We ran PBEsol on the (110) face of Li<sub>3</sub>Au intermetallic (Fm-3m) (6.6 Å slab) and found that its WF is 3.46 eV.
We ran PBEsol on the (0001) surface of Cu2Al3 (P-3m1) (20.0 Å film) and found that its WF is 4.31 eV.
We ran PBEsol on the (110) face of niobium phosphide NbP (I4<sub>1</sub>md) (3.5 Å slab) and found that its WF is 4.34 eV.
When a (001) film of TiGe2 (about 11 Å thick) is calculated with r2SCAN, the WF is 4.10 eV.